First-principles data

Q: What does r²SCAN give for a free-standing 2.97 nm thick (111) film of OsSi (space group Pm-3m) (35 atomic layers, both faces Si-terminated, 300 K, current along [10-1]) (remark: not checked against measurements)?
A: The Sharvin conductance per unit width is 14.5 G₀/nm, the ballistic conductance per unit cross-sectional area is 0.377 ×10¹⁵ S/m², the ballistic conductance per unit area relative to bulk is 0.826 and the CRTA conductivity divided by the bulk value at identical τ is 0.570.

Q: What does PBEsol + non-self-consistent spin-orbit coupling on rescaled r²SCAN geometries give for a substrate-free layer, 2.92 nm thick, parallel to the (110) plane of PtAl2 (space group Fm-3m) (14-atomic-layer film with current flowing along [1-10] at 300 K) (remark: not checked against measurements)?
A: The width-normalized ballistic conductance at ΔEF = -0.2 eV is 24.9 G₀/nm, the width-normalized ballistic conductance at ΔEF = -0.1 eV is 25.3 G₀/nm, the width-normalized ballistic conductance at ΔEF = +0.1 eV is 24.2 G₀/nm and the width-normalized ballistic conductance at ΔEF = +0.2 eV is 24.9 G₀/nm.

Q: What does PBEsol on rescaled r²SCAN geometries give for a free-standing 0.69 nm thick (100) film of NbAs (space group I41md) (4 atomic layers, with 2.4 O atoms/nm² adsorbed in an ordered layer on the top face, 300 K, current along [001]) (remark: not checked against measurements; a slightly lower magnetic state may exist)?
A: The Sharvin conductance per unit width is 1.40 G₀/nm, the ballistic conductance per unit cross-sectional area is 0.158 ×10¹⁵ S/m², the ballistic conductance per unit area relative to bulk is 7.13 and the CRTA conductivity divided by the bulk value at identical τ is 5.14.

Q: What does PBEsol on rescaled r²SCAN geometries give for a substrate-free layer, 1.07 nm thick, parallel to the (10-11) plane of VSi2 (space group P6_222) (23 atomic planes thick, silicon outermost on each side, initially 0.60 Å from the silicon plane beneath, conduction along [1-210] at 300 K) (remark: not checked against measurements; functionals differ widely on its moments)?
A: The Sharvin conductance per unit width is 3.71 G₀/nm, the ballistic conductance per unit cross-sectional area is 0.268 ×10¹⁵ S/m², the ballistic conductance per unit area relative to bulk is 0.623 and the CRTA conductivity divided by the bulk value at identical τ is 0.361.

Task: estimate the PBEsol on rescaled r²SCAN geometries result for a substrate-free layer, 1.08 nm thick, parallel to the (0001) plane of Os (space group P6_3/mmc) (thickness: 5 atomic layers, top-side adsorbate: ordered N at 7.7 atoms/nm², temperature: 300 K, transport direction: [1-100]) (remark: not checked against measurements).
Answer: Sharvin conductance per unit width 17.0 G₀/nm, ballistic conductance per unit cross-sectional area 1.22 ×10¹⁵ S/m², ballistic conductance per unit area relative to bulk 1.08, CRTA conductivity divided by the bulk value at identical τ 0.732 and ballistic conductance ratio G/G_clean (same crystallographic direction) 0.773

Task: estimate the r²SCAN result for a substrate-free layer, 1.19 nm thick, parallel to the (111) plane of Au (space group Fm-3m) (thickness: 5 atomic layers, top-side adsorbate: ordered O at 6.8 atoms/nm², temperature: 300 K, transport direction: [10-1]) (remark: not checked against measurements; partly reconstructed from the ideal cut; the adsorbed layer is unstable against desorbing as molecules).
Answer: width-normalized ballistic conductance at ΔEF = -0.2 eV 9.34 G₀/nm, width-normalized ballistic conductance at ΔEF = -0.1 eV 9.12 G₀/nm, width-normalized ballistic conductance at ΔEF = +0.1 eV 9.03 G₀/nm and width-normalized ballistic conductance at ΔEF = +0.2 eV 8.75 G₀/nm

Q: What does RPBE on rescaled r²SCAN geometries give for a free-standing 0.2 nm thick (11-20) film of Ni2Al3 (space group P-3m1) (1 atomic layer, 300 K, current along [0001]) (remark: not checked against measurements)?
A: The Sharvin conductance per unit width is 3.46 G₀/nm, the ballistic conductance per unit cross-sectional area is 1.32 ×10¹⁵ S/m², the ballistic conductance per unit area relative to bulk is 2.94 and the CRTA conductivity divided by the bulk value at identical τ is 2.34.

Task: estimate the PBEsol on rescaled r²SCAN geometries result for a free-standing 0.65 nm thick (111) film of Al2Sc (space group Fd-3m) (5 atomic layers, both faces Al-terminated and cut 1.64 Å above the next Sc layer, 300 K, current along [1-21]) (remark: not checked against measurements; very sensitive to the Fermi level).
Answer: width-normalized ballistic conductance at ΔEF = -0.2 eV 5.31 G₀/nm, width-normalized ballistic conductance at ΔEF = -0.1 eV 5.90 G₀/nm, width-normalized ballistic conductance at ΔEF = +0.1 eV 2.71 G₀/nm and width-normalized ballistic conductance at ΔEF = +0.2 eV 2.64 G₀/nm

Task: estimate the RPBE on rescaled r²SCAN geometries result for a free-standing 1.76 nm thick (100) film of Nb3Al (space group Pm-3n) (13 atomic layers, both faces Al/Nb-terminated, 300 K, current along the less conductive in-plane <100> axis) (remark: not checked against measurements; functionals differ widely on its moments).
Answer: Sharvin conductance per unit width 9.54 G₀/nm, ballistic conductance per unit cross-sectional area 0.418 ×10¹⁵ S/m², ballistic conductance per unit area relative to bulk 0.435 and CRTA conductivity divided by the bulk value at identical τ 0.265

Task: estimate the r²SCAN result for a substrate-free layer, 1.21 nm thick, parallel to the (110) plane of Rh (space group Fm-3m) (thickness: 9 atomic layers, top-side adsorbate: ordered N at 9.8 atoms/nm², temperature: 300 K, transport direction: [1-10]) (remark: not checked against measurements; magnetic here, unlike the bulk, perhaps spuriously; functionals differ widely on its moments).
Answer: Sharvin conductance per unit width 22.8 G₀/nm, ballistic conductance per unit cross-sectional area 1.46 ×10¹⁵ S/m², ballistic conductance per unit area relative to bulk 0.631, CRTA conductivity divided by the bulk value at identical τ 0.394, G↑/(G↑ + G↓) in the ballistic limit (↑ = majority spin) 52 % and ballistic conductance ratio G/G_clean (same crystallographic direction) 0.875

Q: What does PBEsol on rescaled r²SCAN geometries give for a substrate-free layer, 1.48 nm thick, parallel to the (01-12) plane of Pt2Al3 (space group P-3m1) (21-atomic-layer film with current flowing along [01-1-1] at 300 K) (remark: not checked against measurements)?
A: The width-normalized ballistic conductance at ΔEF = -0.2 eV is 6.08 G₀/nm, the width-normalized ballistic conductance at ΔEF = -0.1 eV is 6.34 G₀/nm, the width-normalized ballistic conductance at ΔEF = +0.1 eV is 4.84 G₀/nm and the width-normalized ballistic conductance at ΔEF = +0.2 eV is 4.70 G₀/nm.

Task: estimate the PBEsol on rescaled r²SCAN geometries result for a free-standing 1.31 nm thick (0001) film of TaSi2 (space group P6222) (6 atomic layers, 300 K, current along [10-10]) (remark: not checked against measurements).
Answer: width-normalized ballistic conductance at ΔEF = -0.2 eV 9.77 G₀/nm, width-normalized ballistic conductance at ΔEF = -0.1 eV 9.12 G₀/nm, width-normalized ballistic conductance at ΔEF = +0.1 eV 9.56 G₀/nm and width-normalized ballistic conductance at ΔEF = +0.2 eV 9.09 G₀/nm

Task: estimate the PBEsol on rescaled r²SCAN geometries result for a substrate-free layer, 1.25 nm thick, parallel to the (101) plane of IrSi (space group Pnma) (18 atomic layers thick, terminated on each side by Ir 0.21 Å above the next Si plane before relaxation, current in the [10-1] direction at 300 K) (remark: not checked against measurements; functionals differ widely on its moments).
Answer: Sharvin conductance per unit width 4.25 G₀/nm, ballistic conductance per unit cross-sectional area 0.265 ×10¹⁵ S/m², ballistic conductance per unit area relative to bulk 0.976 and CRTA conductivity divided by the bulk value at identical τ 0.793

Task: estimate the PBEsol on rescaled r²SCAN geometries result for a substrate-free layer, 1.16 nm thick, parallel to the (111) plane of TiAl (space group P4/mmm) (5 atomic layers thick, transport along [1-10] at 300 K, indices refer to the four-atom unit cell) (remark: not checked against measurements).
Answer: Sharvin conductance per unit width 9.14 G₀/nm, ballistic conductance per unit cross-sectional area 0.616 ×10¹⁵ S/m², ballistic conductance per unit area relative to bulk 0.695, CRTA conductivity divided by the bulk value at identical τ 0.445 and G↑/(G↑ + G↓) in the ballistic limit (↑ = majority spin) 48 %

Task: estimate the PBEsol + non-self-consistent spin-orbit coupling on rescaled r²SCAN geometries result for a substrate-free layer, 3.05 nm thick, parallel to the (10-10) plane of TaN (space group P-6m2) ([1-210] transport at 300 K, 24 atomic planes, top and bottom surfaces differ, upper one terminated by Ta) (remark: not checked against measurements).
Answer: width-normalized ballistic conductance at ΔEF = -0.2 eV 13.8 G₀/nm, width-normalized ballistic conductance at ΔEF = -0.1 eV 12.3 G₀/nm, width-normalized ballistic conductance at ΔEF = +0.1 eV 8.05 G₀/nm and width-normalized ballistic conductance at ΔEF = +0.2 eV 7.35 G₀/nm

Q: What does PBEsol on rescaled r²SCAN geometries give for a free-standing 2.12 nm thick (001) film of Os2Al3 (space group I4/mmm) (15 atomic layers, both faces Al-terminated and cut 1.26 Å above the next Os layer, 300 K, current along [110]) (remark: not checked against measurements)?
A: The Sharvin conductance per unit width is 14.7 G₀/nm, the ballistic conductance per unit cross-sectional area is 0.538 ×10¹⁵ S/m², the ballistic conductance per unit area relative to bulk is 0.928 and the CRTA conductivity divided by the bulk value at identical τ is 1.04.

Q: What does r²SCAN give for a substrate-free layer, 0.44 nm thick, parallel to the (10-10) plane of Ta2N (space group P-3m1) (5 atomic planes thick, tantalum outermost on each side, initially 0.89 Å from the tantalum plane beneath, conduction along [0001] at 300 K) (remark: not checked against measurements)?
A: The Sharvin conductance per unit width is 5.21 G₀/nm, the ballistic conductance per unit cross-sectional area is 0.909 ×10¹⁵ S/m², the ballistic conductance per unit area relative to bulk is 0.984 and the CRTA conductivity divided by the bulk value at identical τ is 0.392.

Q: What does r²SCAN give for a substrate-free layer, 0.68 nm thick, parallel to the (11-20) plane of Ru (space group P6_3/mmc) (thickness: 5 atomic layers, top-side adsorbate: ordered N at 5 atoms/nm², temperature: 300 K, transport direction: [0001]) (remark: not checked against measurements; magnetic here, unlike the bulk, perhaps spuriously; functionals differ widely on its moments)?
A: The width-normalized ballistic conductance at ΔEF = -0.2 eV is 7.76 G₀/nm, the width-normalized ballistic conductance at ΔEF = -0.1 eV is 8.33 G₀/nm, the width-normalized ballistic conductance at ΔEF = +0.1 eV is 7.76 G₀/nm and the width-normalized ballistic conductance at ΔEF = +0.2 eV is 7.36 G₀/nm.

Task: estimate the PBEsol on rescaled r²SCAN geometries result for a substrate-free layer, 1.24 nm thick, parallel to the (010) plane of TiSi2 (space group Fddd) (j ∥ [10-1], 300 K, a < b < c setting, 18 layers of atoms, top and bottom cleaved 0.72 Å beyond the next Ti layer to expose Si, top covered with an ordered array of 4.9 O adatoms per nm²) (remark: not checked against measurements).
Answer: Sharvin conductance per unit width 6.58 G₀/nm, ballistic conductance per unit cross-sectional area 0.414 ×10¹⁵ S/m², ballistic conductance per unit area relative to bulk 0.708, CRTA conductivity divided by the bulk value at identical τ 0.481 and ballistic conductance ratio G/G_clean (same crystallographic direction) 0.899

Task: estimate the PBEsol on rescaled r²SCAN geometries result for a substrate-free layer, 1.07 nm thick, parallel to the (100) plane of Cu (space group Fm-3m) (thickness: 6 atomic layers, top-side adsorbate: ordered N at 7.8 atoms/nm², temperature: 300 K, transport direction: [001]) (remark: not checked against measurements).
Answer: Sharvin conductance per unit width 9.00 G₀/nm, ballistic conductance per unit cross-sectional area 0.652 ×10¹⁵ S/m², ballistic conductance per unit area relative to bulk 0.583, CRTA conductivity divided by the bulk value at identical τ 0.459 and ballistic conductance ratio G/G_clean (same crystallographic direction) 0.639

Task: estimate the RPBE on rescaled r²SCAN geometries result for a substrate-free layer, 1.17 nm thick, parallel to the (111) plane of HfN (space group Fm-3m) (9 atomic layers, Hf-terminated on both sides, T = 300 K, transport along [10-1]) (remark: not checked against measurements; functionals differ widely on its moments).
Answer: width-normalized ballistic conductance at ΔEF = -0.2 eV 11.2 G₀/nm, width-normalized ballistic conductance at ΔEF = -0.1 eV 10.4 G₀/nm, width-normalized ballistic conductance at ΔEF = +0.1 eV 9.59 G₀/nm and width-normalized ballistic conductance at ΔEF = +0.2 eV 10.5 G₀/nm

Task: estimate the RPBE on rescaled r²SCAN geometries result for a substrate-free layer, 1.18 nm thick, parallel to the (111) plane of Mo (space group Im-3m) (thickness: 13 atomic layers, top-side adsorbate: ordered H at 5.8 atoms/nm², temperature: 300 K, transport direction: [10-1]) (remark: not checked against measurements).
Answer: width-normalized ballistic conductance at ΔEF = -0.2 eV 7.05 G₀/nm, width-normalized ballistic conductance at ΔEF = -0.1 eV 6.57 G₀/nm, width-normalized ballistic conductance at ΔEF = +0.1 eV 6.26 G₀/nm and width-normalized ballistic conductance at ΔEF = +0.2 eV 5.45 G₀/nm

Q: What does r²SCAN give for a substrate-free layer, 0.65 nm thick, parallel to the (11-20) plane of MoP (space group P-6m2) (thickness: 4 atomic layers, top-side adsorbate: ordered F at 5.6 atoms/nm², temperature: 300 K, transport direction: [0001]) (remark: not checked against measurements; very sensitive to the Fermi level)?
A: The Sharvin conductance per unit width is 5.77 G₀/nm, the ballistic conductance per unit cross-sectional area is 0.690 ×10¹⁵ S/m², the ballistic conductance per unit area relative to bulk is 0.940, the CRTA conductivity divided by the bulk value at identical τ is 0.612 and the ballistic conductance ratio G/G_clean (same crystallographic direction) is 1.24.

Task: estimate the RPBE on rescaled r²SCAN geometries result for a substrate-free layer, 0.29 nm thick, parallel to the (110) plane of Ta2Si (space group I4/mcm) (3 atomic layers thick, terminated on each side by Ta 0.75 Å above the next Si plane before relaxation, current in the [1-1-1] direction at 300 K) (remark: not checked against measurements; the relaxation wasn't fully converged; functionals differ widely on its moments; another spin state competes).
Answer: width-normalized ballistic conductance at ΔEF = -0.2 eV 4.69 G₀/nm, width-normalized ballistic conductance at ΔEF = -0.1 eV 4.71 G₀/nm, width-normalized ballistic conductance at ΔEF = +0.1 eV 3.17 G₀/nm and width-normalized ballistic conductance at ΔEF = +0.2 eV 2.41 G₀/nm

Q: What does RPBE on rescaled r²SCAN geometries give for a substrate-free layer, 1.49 nm thick, parallel to the (11-20) plane of Al3Ir (space group P6_3/mmc) (7-atomic-layer film with current flowing along [1-100] at 300 K) (remark: not checked against measurements)?
A: The width-normalized ballistic conductance at ΔEF = -0.2 eV is 6.06 G₀/nm, the width-normalized ballistic conductance at ΔEF = -0.1 eV is 6.75 G₀/nm, the width-normalized ballistic conductance at ΔEF = +0.1 eV is 6.58 G₀/nm and the width-normalized ballistic conductance at ΔEF = +0.2 eV is 6.30 G₀/nm.

Q: What does r²SCAN give for a substrate-free layer, 0.74 nm thick, parallel to the (010) plane of Ni2Si (space group Pnma) (4-atomic-layer film with current flowing along [100] at 300 K) (remark: not checked against measurements)?
A: The width-normalized ballistic conductance at ΔEF = -0.2 eV is 4.28 G₀/nm, the width-normalized ballistic conductance at ΔEF = -0.1 eV is 4.49 G₀/nm, the width-normalized ballistic conductance at ΔEF = +0.1 eV is 6.30 G₀/nm and the width-normalized ballistic conductance at ΔEF = +0.2 eV is 6.94 G₀/nm.

Q: What does r²SCAN give for a substrate-free layer, 0.59 nm thick, parallel to the (001) plane of TaAs (space group I4_1md) (4 atomic layers thick, inequivalent surfaces, Ta-terminated top covered by an ordered oxygen overlayer at 8.4 atoms nm⁻², T = 300 K, current ∥ the less conductive in-plane ⟨100⟩ axis) (remark: not checked against measurements)?
A: The Sharvin conductance per unit width is 2.66 G₀/nm, the ballistic conductance per unit cross-sectional area is 0.352 ×10¹⁵ S/m², the ballistic conductance per unit area relative to bulk is 8.62 and the CRTA conductivity divided by the bulk value at identical τ is 7.21.

Q: What does RPBE on rescaled PBEsol geometries give for a substrate-free layer, 2.94 nm thick, parallel to the (100) plane of Co (space group Fm-3m) (17-atomic-layer film with current flowing along [011] at 300 K) (remark: not checked against measurements; a lower magnetic state may have been missed)?
A: The Sharvin conductance per unit width is 54.0 G₀/nm, the ballistic conductance per unit cross-sectional area is 1.39 ×10¹⁵ S/m², the ballistic conductance per unit area relative to bulk is 0.869, the CRTA conductivity divided by the bulk value at identical τ is 0.865 and the G↑/(G↑ + G↓) in the ballistic limit (↑ = majority spin) is 37 %.

Q: What does PBEsol give for a substrate-free layer, 0.8 nm thick, parallel to the (111) plane of Ni (space group Fm-3m) (4-atomic-layer film with current flowing along [1-21] at 300 K) (remark: not checked against measurements)?
A: The Sharvin conductance per unit width is 15.5 G₀/nm, the ballistic conductance per unit cross-sectional area is 1.50 ×10¹⁵ S/m², the ballistic conductance per unit area relative to bulk is 0.790, the CRTA conductivity divided by the bulk value at identical τ is 0.855 and the G↑/(G↑ + G↓) in the ballistic limit (↑ = majority spin) is 34 %.

Task: estimate the r²SCAN result for a free-standing 0.46 nm thick (010) film of RhSi (space group Pnma) (3 atomic layers, 300 K, current along [001]) (remark: not checked against measurements; magnetic here, unlike the bulk, perhaps spuriously; functionals differ widely on its moments).
Answer: Sharvin conductance per unit width 3.05 G₀/nm, ballistic conductance per unit cross-sectional area 0.509 ×10¹⁵ S/m², ballistic conductance per unit area relative to bulk 2.13, CRTA conductivity divided by the bulk value at identical τ 2.42 and G↑/(G↑ + G↓) in the ballistic limit (↑ = majority spin) 48 %

Task: estimate the r²SCAN result for a substrate-free layer, 3.03 nm thick, parallel to the (111) plane of OsAl (space group Pm-3m) (35 atomic layers, Al-terminated on both sides, T = 300 K, transport along [1-21]) (remark: not checked against measurements).
Answer: Sharvin conductance per unit width 34.4 G₀/nm, ballistic conductance per unit cross-sectional area 0.880 ×10¹⁵ S/m², ballistic conductance per unit area relative to bulk 0.645 and CRTA conductivity divided by the bulk value at identical τ 0.421

Q: What does RPBE on rescaled r²SCAN geometries give for a free-standing 1.78 nm thick (0001) film of Re (space group P63/mmc) (8 atomic layers, 300 K, current along [1-100]) (remark: not checked against measurements)?
A: The width-normalized ballistic conductance at ΔEF = -0.2 eV is 30.8 G₀/nm, the width-normalized ballistic conductance at ΔEF = -0.1 eV is 27.3 G₀/nm, the width-normalized ballistic conductance at ΔEF = +0.1 eV is 22.7 G₀/nm and the width-normalized ballistic conductance at ΔEF = +0.2 eV is 23.4 G₀/nm.